First-principles data

r2SCAN+rVV10 predicts that the (210) facet of cubic In3AlBi4 (P-43m) has a surface energy of 0.45 J/m2.

evGW0 from r2SCAN predicts that tetragonal MgHg4Te5 (I-4) has a least direct gap by evGW0 of 0.67 eV.

r2SCAN+rVV10 gives triclinic US2O9 (P-1) a volume of 13.7 Å³/atom.

r²SCAN predicts that cubic MgBe3Te4 (P-43m) has a density of 4.60 g/cm³, an energy above competing phases of 69 meV/atom and a cohesive energy of 3.32 eV/atom.

r²SCAN predicts that monoclinic Co19Si8B4 (C2) has a largest atomic moment of 1.11 μB, a magnetisation of 0.61 T, a size of the spin polarisation at Fermi level of 5 % and a lead of parallel spins over the best other order of 23 meV per magnetic atom.

Boltzmann equation in r2SCAN+U predicts that monoclinic AgMnO2 (C2/m) has a share of the lattice thermal conductivity that is tunnelling between modes at 300 K by the Boltzmann equation in r2SCAN+U of 0.57 % and a mean width of the phonons, as a share of their frequency, at 300 K by the Boltzmann equation in r2SCAN+U of 1.67 %.

r2SCAN+rVV10 predicts that ThFe2Si2 (I4/mmm) has a bulk modulus of 117 GPa.

r²SCAN predicts that the (11-1) facet of triclinic NaNdBr4 (P-1) (remark: 4f levels left out) has an ionization energy of 7.35 eV.